{"compound": "V3Zn", "space_group": "No. 65", "method": "r²SCAN", "imaginary part of the interband dielectric function at 0.5 eV": 79, "imaginary part of the interband dielectric function at 0.75 eV": 71, "imaginary part of the interband dielectric function at 1 eV": 46, "imaginary part of the interband dielectric function at 1.25 eV": 30, "imaginary part of the interband dielectric function at 1.5 eV": 23, "imaginary part of the interband dielectric function at 2 eV": 22}
{"compound": "La2Pt5Ga4", "space_group": "No. 69", "method": "r²SCAN", "imaginary part of the interband dielectric function at 0.5 eV": 67, "imaginary part of the interband dielectric function at 0.75 eV": 67, "imaginary part of the interband dielectric function at 1 eV": 37, "imaginary part of the interband dielectric function at 1.25 eV": 20, "imaginary part of the interband dielectric function at 1.5 eV": 16, "imaginary part of the interband dielectric function at 2 eV": 14}
{"compound": "Ca3Pt2", "space_group": "No. 164", "method": "r²SCAN", "imaginary part of the interband dielectric function at 3 eV": 13, "imaginary part of the interband dielectric function at 5 eV": 4.8}
{"compound": "Ca2MgAl", "space_group": "No. 225", "method": "r²SCAN", "imaginary part of the interband dielectric function at 3 eV": 6.9, "imaginary part of the interband dielectric function at 5 eV": 2.4}
{"compound": "ZrPd6Al5", "space_group": "Cmmm", "method": "r²SCAN", "imaginary part of the interband dielectric function at 3 eV": 9.6, "imaginary part of the interband dielectric function at 5 eV": 7.8}
{"compound": "scandium monosilicide", "space_group": "No. 63", "method": "r²SCAN", "imaginary part of the interband dielectric function at 0.5 eV": 63, "imaginary part of the interband dielectric function at 0.75 eV": 36, "imaginary part of the interband dielectric function at 1 eV": 21, "imaginary part of the interband dielectric function at 1.25 eV": 19, "imaginary part of the interband dielectric function at 1.5 eV": 16, "imaginary part of the interband dielectric function at 2 eV": 13}
{"compound": "Ba2PtAuIn4", "space_group": "No. 38", "method": "r²SCAN", "imaginary part of the interband dielectric function at 0.5 eV": 52, "imaginary part of the interband dielectric function at 0.75 eV": 39, "imaginary part of the interband dielectric function at 1 eV": 23, "imaginary part of the interband dielectric function at 1.25 eV": 20, "imaginary part of the interband dielectric function at 1.5 eV": 21, "imaginary part of the interband dielectric function at 2 eV": 16}
{"compound": "Sc4Pd15In", "space_group": "No. 123", "method": "r²SCAN", "imaginary part of the interband dielectric function at 0.5 eV": 62, "imaginary part of the interband dielectric function at 0.75 eV": 21, "imaginary part of the interband dielectric function at 1 eV": 12, "imaginary part of the interband dielectric function at 1.25 eV": 12, "imaginary part of the interband dielectric function at 1.5 eV": 15, "imaginary part of the interband dielectric function at 2 eV": 25}
{"compound": "ScPt2Si3", "space_group": "No. 12", "method": "r²SCAN", "imaginary part of the interband dielectric function at 3 eV": 18, "imaginary part of the interband dielectric function at 5 eV": 9.0}
{"compound": "Nb14PtSn", "space_group": "No. 65", "method": "r²SCAN", "imaginary part of the interband dielectric function at 3 eV": 18, "imaginary part of the interband dielectric function at 5 eV": 15}
{"compound": "Ca2Pd3Ga2", "space_group": "No. 12", "method": "r²SCAN", "imaginary part of the interband dielectric function at 0.5 eV": 59, "imaginary part of the interband dielectric function at 0.75 eV": 48, "imaginary part of the interband dielectric function at 1 eV": 31, "imaginary part of the interband dielectric function at 1.25 eV": 23, "imaginary part of the interband dielectric function at 1.5 eV": 16, "imaginary part of the interband dielectric function at 2 eV": 9.9}
{"compound": "La3AgIn12", "space_group": "No. 123", "method": "r²SCAN", "imaginary part of the interband dielectric function at 0.5 eV": 95, "imaginary part of the interband dielectric function at 0.75 eV": 81, "imaginary part of the interband dielectric function at 1 eV": 56, "imaginary part of the interband dielectric function at 1.25 eV": 54, "imaginary part of the interband dielectric function at 1.5 eV": 41, "imaginary part of the interband dielectric function at 2 eV": 22}
{"compound": "Ba2In3Sn", "space_group": "No. 8", "method": "r²SCAN", "imaginary part of the interband dielectric function at 0.5 eV": 35, "imaginary part of the interband dielectric function at 0.75 eV": 28, "imaginary part of the interband dielectric function at 1 eV": 24, "imaginary part of the interband dielectric function at 1.25 eV": 21, "imaginary part of the interband dielectric function at 1.5 eV": 21, "imaginary part of the interband dielectric function at 2 eV": 22}
{"compound": "Ca3YPd4", "space_group": "P4/mmm", "method": "r²SCAN", "imaginary part of the interband dielectric function at 0.5 eV": 29, "imaginary part of the interband dielectric function at 0.75 eV": 46, "imaginary part of the interband dielectric function at 1 eV": 47, "imaginary part of the interband dielectric function at 1.25 eV": 31, "imaginary part of the interband dielectric function at 1.5 eV": 18, "imaginary part of the interband dielectric function at 2 eV": 7.5}
{"compound": "MgCu2-type ScAl2", "method": "r²SCAN", "imaginary part of the interband dielectric function at 3 eV": 13, "imaginary part of the interband dielectric function at 5 eV": 9.6}
{"compound": "Rh2ZrGa", "space_group": "No. 139", "method": "r²SCAN", "imaginary part of the interband dielectric function at 3 eV": 19, "imaginary part of the interband dielectric function at 5 eV": 14}